When Fe6Co2PdPtNi2 [Cm] is calculated with EAM (force field), the bulk modulus is 148 GPa. We ran optB88-vdW on the (100) surface of PtNi3 [I4/mmm] (5.4 Å film) (remark: doubtful: it includes the strain energy of another functional's geometry) and found that its specific surface energy is 2.48 J m-2. When a C-for-N substitution (C$_{\mathrm{N}}$) (next to 2 Ge and 2 Si) in SnGe$_{2}$Si$_{3}$N$_{8}$ [Imm2, No. 44] (1 out of 16) is calculated with DFT-LDA (remark: doubtful), the total spin moment per cell is 0.291 Bohr magnetons and the maximum spin magnetic moment on a single atom is 0.064 Bohr magnetons. When KLiMgO$_{2}$ [C2/m, No. 12] is calculated with HSE, the E$_{form}$ is -1.98 eV per atom. We ran HSE on the (100) surface of BaMg2AuSi [I4mm] (4.5 Å film) (remark: doubtful: it includes the strain energy of another functional's geometry) and found that its specific surface energy is 0.82 J m-2. We ran GGA-PBEsol on a neutral missing Ge atom (V$_{\mathrm{Ge}}$) in BaRuIrGe$_{2}$ [I$\bar{4}$m2, No. 119] (25-atom supercell, referenced to the pure elements) and found that its defect formation enthalpy ΔH$_{f}$ is 3.89 eV. When Au$_{3}$In$_{2}$Sb [Cmcm, No. 63] is calculated with GGA-PBEsol, the V/N is 22.3 Å^3/atom. We ran DFT-LDA on Sn$_{8}$As$_{6}$SeS [Immm, No. 71] and found that its mean density of states in a window of roughly ±0.4 eV centred on E$_{F}$ is 0.441 states/eV per atom.